Simulation summary

PBEsol gives Sb2Ti4O11 in No. 12 an effective mass of electrons of 1.35 m₀.

PBEsol predicts that Na2BiInTe4 in No. 10 has a Hill shear modulus of 16.99 GPa, a VRH Young's modulus of 43.00 GPa, a Poisson's ratio (Hill) of 0.266, an isotropic aggregate VP of 3.000 km s⁻¹, a polycrystalline shear wave velocity of 1.695 km s⁻¹ and a Debye temperature from elastic constants of 178.8 K.

LDA gives TiNbIn2 in No. 123 a calculated band gap of 0.00 eV.

r²SCAN predicts that Cs3Au3P2 in No. 166 has a D_calc of 6.686 g/cm³, a mean nearest-neighbor separation of 2.871 Å, an a-axis length of 6.649 Å, a cell length c of 20.46 Å and an average distance from the Au site to its 2 nearest neighbors of 2.389 Å.

revTPSS gives Ti2VRh9 in No. 164 a density of states N(E) averaged over approximately EF ± 0.4 eV of 0.779 states/eV per atom.

r²SCAN gives BeHgZn2Te4 in No. 115 (remark: without LO-TO splitting) a maximum zone-center phonon frequency (no LO-TO splitting) of 444 cm⁻¹.

r2SCAN+SOC predicts that MoFe2ScN in No. 123 (on the lattice of MoFe2GaN) has a density of states N(E) averaged over approximately EF ± 0.2 eV of 0.511 states/eV per atom, a max. atomic spin moment ms of 2.230 μB and a largest magnitude of the atomic orbital moment μL of 0.060 μB.

PBEsol gives AuCuIn4 in No. 97 a resistivity ρ at 300 K of 9.8 uOhm cm.

PET-OMat-S (machine-learned potential) gives Sr2Mg2PdPtSi4 in C222 (+1.5% biaxial strain in the (100) plane) (remark: without LO-TO splitting) a maximum zone-center phonon frequency (no LO-TO splitting) of 362 cm⁻¹.

PBEsol+D3(BJ) gives AuNCO in No. 63 an atomic volume of 14.1 A^3/atom.

Hartree-Fock gives LiScNiSi in No. 216 (+2.4% biaxial strain in the (001) plane, other dimensions held) (remark: without LO-TO splitting) a maximum zone-center phonon frequency (no LO-TO splitting) of 413 cm⁻¹.

PET-MAD-S 1.6 (machine-learned potential) gives Y2In3Ga3N8 in No. 156 a c44 of 31.00 GPa, a Poisson's ratio (Hill) of 0.346, an isotropic aggregate VP of 5.856 km s⁻¹, a polycrystalline shear wave velocity of 2.840 km s⁻¹ and a Debye temperature from elastic constants of 388.4 K.

HSE06 predicts that Rb2PdF5 in No. 123 (at 2.5 GPa) has a density of states N(E) averaged over approximately EF ± 0.2 eV of 0.053 states/eV per atom.

PET-OMat-S (machine-learned potential) gives MgZn5Y4Mn2 in No. 107 an atomic volume of 20.4 A^3/atom.

r²SCAN predicts that Ba2Y2Ag2S2Te3Se in Cm has an effective mass of electrons of 0.50 m₀.

r²SCAN predicts that chalcopyrite copper gallium selenide (+0.75% biaxial strain in the (110) plane) has an E_strain of 1.009 meV/atom and a direction-averaged in-plane stress σip (positive for tension) of 0.982 GPa.

SevenNet-l3i5 (machine-learned potential) gives BaReN3 in No. 63 a ΔEf of -0.45 eV atom⁻¹.

PET-OMat-S (machine-learned potential) gives Cu5Ge in R32 (remark: without LO-TO splitting) a maximum zone-center phonon frequency (no LO-TO splitting) of 241 cm⁻¹.

vdW-DF2 gives Rb2Li2HfSe4 in No. 21 a ΔEf of -1.44 eV atom⁻¹.

LDA predicts that Zn2Cd2SSe2Te in No. 38 has a ΔEf of -0.55 eV atom⁻¹.

PBEsol gives Lu2ZnC in No. 194 a c33 of 78.31 GPa, a c44 of 8.09 GPa, a Poisson's ratio (Hill) of 0.379, an isotropic aggregate VP of 3.221 km s⁻¹, a polycrystalline shear wave velocity of 1.422 km s⁻¹ and a Debye temperature from elastic constants of 180.4 K.

rVV10 gives LuAlBr5Cl in No. 1 (remark: doubtful) a hole conductivity effective mass (directional harmonic mean) of 1.501 m₀.

PET-OMAD-S (machine-learned potential) predicts that La2YLuPSbBi2 in No. 6 has a bulk modulus B of 54 GPa.

r²SCAN gives HgGa2PbCl4 in No. 12 an effective mass of electrons of 0.41 m₀.

PBEsol gives CaTl2I4 in C2/m an a-axis length of 14.86 Å, a b of 4.591 Å, a cell length c of 9.373 Å, a D_calc of 5.641 g/cm³, a mean nearest-neighbor separation of 3.170 Å and a conventional-cell β of 118.3 °.

rSCAN gives ZnO in F-43m (-1.2% uniaxial strain along [001]) an E_strain of 0.367 meV/atom and a σ_uniaxial (tensile > 0) of -0.565 GPa.

r2SCAN+D3(BJ) predicts that MgHgZn2S4 in No. 121 has an atomic volume of 21.4 A^3/atom.

MACE-MPA-0 (machine-learned potential) predicts that Cu2NiIn in No. 123 has a bulk modulus B of 118 GPa.

HSE06 predicts that Pd7Cu in No. 225 (remark: doubtful) has a density of states N(E) averaged over approximately EF ± 0.2 eV of 1.265 states/eV per atom.

HSE06 gives PbSi3C6 in No. 8 (at 10 GPa) a density of states N(E) averaged over approximately EF ± 0.2 eV of 0.108 states/eV per atom.

PBEsol predicts that MgZn2Sn3O6 in No. 42 has an atomic volume of 16.2 A^3/atom.

PBEsol+D3(BJ) predicts that AlIn5As6 in No. 162 has a density of states N(E) averaged over approximately EF ± 0.4 eV of 0.392 states/eV per atom and an E_mix (ref. AlAs and InAs, both P63/mmc) of 21.81 meV/atom.